{"formula": "SnNiAuIn", "sg": "P3m1, #156", "xc": "SCAN", "volume [Å³/atom]": 19}